* lone Mo ad-atom on Al(100): r²SCAN+rVV10 (remark: the adatom is metastable, as it's lower once it enters or rearranges the surface; functionals disagree on its spin) energy change on exchange with a surface atom -1.698 eV
* isolated Mo adatom on Mo(110) with 0.25 ML of Bi substituted into the surface layer: r²SCAN+rVV10 (remark: the adatom is metastable, as it's lower once it enters or rearranges the surface; the adatom is partly embedded, or the surface buckles under it; the added element's arrangement is assumed) energy change on exchange with a surface atom -2.771 eV
* single W adatom on Ag_1ML/W(110) (pseudomorphic): r²SCAN+rVV10 (remark: the clean slab's structure differs between functionals; the added element's arrangement is assumed) energy change on exchange with a surface atom -4.046 eV
* single molybdenum adatom on Co(0001) whose surface layer is a quarter Sb: RPBE (remark: the adatom is metastable, as it's lower once it enters or rearranges the surface; the added element's arrangement is assumed) energy change on exchange with a surface atom -1.862 eV